Calculated properties

* tetragonal FeNi$_{4}$ in I4/m: DFT-PBEsol D(E) averaged from about 0.2 eV below to about 0.2 eV above E$_{F}$ 1.276 states/eV per atom, degree of spin polarisation around E$_{F}$ -72.65 %, highest spin magnetic moment among all atomic sites 2.684 Bohr magnetons, magneto-crystalline anisotropy energy per atom (positive values indicate an easy axis) 0.019 meV/atom, K$_{u}$ 0.291 MJ/m³, orbital part of the moment on the most strongly magnetic element 0.051 Bohr magnetons; vs experiment: FeNi4 (Fm-3m): magnetic anisotropy constant 0.00015 MJ/m³
* D022 NbNi$_{3}$, +2% strain along the [001] axis, no transverse cell relaxation: mTASK D(E) averaged from about 0.2 eV below to about 0.2 eV above E$_{F}$ 0.377 states/eV per atom, Fermi velocity averaged over the Fermi surface 4.436 10⁵ m/s